Crystal; Space group; Theory; K (self-consistent r2SCAN+SOC) [MJ/m³]; Self-consistent r2SCAN magnetic anisotropy energy per magnetic atom [meV]
Fe-Ni compound FeNi; Pmma; r2SCAN with spin-orbit coupling, self-consistent; 0.61; 0.043
Mn4BiAs2 (manganese bismuth arsenide); P63/mmc; r2SCAN with spin-orbit coupling, self-consistent; -8.32; -1.823
Mn4AsPo2; I4/mmm; r2SCAN with spin-orbit coupling, self-consistent; 5.40; 1.512
NiTe (nickel telluride); P4/nmm; r2SCAN with spin-orbit coupling, self-consistent; -0.13; -0.035
Fe-Os-Al compound Fe5OsAl2; Immm; r2SCAN with spin-orbit coupling, self-consistent; 1.20; 0.149
Mn3CuPo4; P4/nmm; r2SCAN with spin-orbit coupling, self-consistent; 4.29; 2.202
Fe6SiP2; P-6; r2SCAN with spin-orbit coupling, self-consistent; 1.16; 0.121
Mn4PbAs2 (manganese lead arsenide); P63/mmc; r2SCAN with spin-orbit coupling, self-consistent; 11.33; 2.329
WFe6Si; P4/mmm; r2SCAN with spin-orbit coupling, self-consistent; 3.18; 0.310
Fe3C; R-3c; r2SCAN with spin-orbit coupling, self-consistent; 1.02; 0.086
Fe-Ni compound FeNi3; P63/mmc; r2SCAN with spin-orbit coupling, self-consistent; 0.49; 0.033
Mn5Os2Ga; P-4m2; r2SCAN with spin-orbit coupling, self-consistent; 13.62; 1.876
ReFe4; Fmmm; r2SCAN with spin-orbit coupling, self-consistent; 1.43; 0.139
WFeB (tungsten iron boride); Pnma; r2SCAN with spin-orbit coupling, self-consistent; 3.60; 0.705
CmSBr; Pmmn; r2SCAN with spin-orbit coupling, self-consistent; 0.79; 0.444
Ta-Fe compound TaFe3; R-3m; r2SCAN with spin-orbit coupling, self-consistent; 4.01; 0.436